Computed values

| crystal | symmetry | theory | result |
|---|---|---|---|
| Ra2PtH4 | I4/mmm | HSE06 hybrid DFT | calculated lowest direct bandgap 2.58 eV; calculated band gap in the presence of spin-orbit coupling 2.28 eV; calculated minimum direct band gap with spin-orbit coupling 2.34 eV |
| LaTiSi | P4/nmm | r2SCAN meta-GGA | electron occupation of the 5d subshell per lanthanum atom 2.2; DOS-weighted average of E − E_F over occupied La 5d states -1.64 eV; electron occupation of the 4f subshell per lanthanum atom 0.1; DOS-weighted average of E − E_F over occupied La 4f states -1.22 eV; electron occupation of the 3d subshell per titanium atom 2.8; DOS-weighted average of E − E_F over occupied Ti 3d states -1.31 eV |
| Zr5Fe4Zn | P4/mmm | r2SCAN meta-GGA | bare Drude plasma energy 3.03 eV; lowest unscreened intraband plasma energy over electric-field directions 1.91 eV; lowest volume plasmon energy E_p 15.67 eV; opaque-surface solar absorptance α_sol 42 %; daylight transmission at 10 nm thickness 21 %; bandwidth of hyperbolic dispersion 0.00 eV |
| Sc2NiIn2Sn4 | Cmmm | r2SCAN meta-GGA | average atomic basin volume of scandium from Bader analysis 13.1 Å^3; average atomic basin volume of nickel from Bader analysis 15.2 Å^3; average atomic basin volume of indium from Bader analysis 22.6 Å^3; average atomic basin volume of tin from Bader analysis 28.3 Å^3 |
| Bi4SnS7 | Cm | r²SCAN+rVV10 | Bi–S nearest-neighbor distance 2.69 Å; Sn–S nearest-neighbor distance 2.71 Å |
| TiVAu | P4/nmm | r2SCAN meta-GGA | Im ε_inter at ħω = 3 eV 21; Im ε_inter at ħω = 5 eV 10 |
| W3Al2Si4 | C2 | r2SCAN meta-GGA | reflectance at a wavelength of 450 nm 46 %; reflectance at a wavelength of 550 nm 47 %; reflectance at a wavelength of 633 nm 46 %; reflectance at a wavelength of 650 nm 46 % |
| Ba2Mg2Zn3 | C2/m | r2SCAN meta-GGA | barium electric field gradient (V_zz) 11.5 ×10²¹ V/m²; (V_xx − V_yy)/V_zz at the Ba site 0.71; modulus of the barium nuclear quadrupole coupling e²Qq/h 65.3 MHz; highest nuclear quadrupole resonance frequency of barium 35.3 MHz; magnesium electric field gradient (V_zz) 0.62 ×10²¹ V/m²; (V_xx − V_yy)/V_zz at the Mg site 0.50 |
| Cs6VP4 | P6_3mc | r²SCAN+rVV10 | volume magnetization μ_0M 0.026 T; spin polarization at the Fermi level -85 % |
| Mg5PdZn4 | P4/mmm | r2SCAN meta-GGA | bandwidth of hyperbolic dispersion 0.00 eV; mean interband ε″ (800–2500 nm) 67 |
| Zr2CrCo3 | R-3m | r2SCAN meta-GGA | bare Drude plasma energy 3.25 eV; lowest unscreened intraband plasma energy over electric-field directions 3.17 eV; lowest volume plasmon energy E_p 9.33 eV; LSPR quality factor −ε′/ε″ (λ = 633 nm) 0.07; opaque-surface solar absorptance α_sol 38 %; daylight transmission at 10 nm thickness 15 % |
| V2CuSb3 | P-4m2 | r2SCAN meta-GGA | bulk modulus B_0 109 GPa |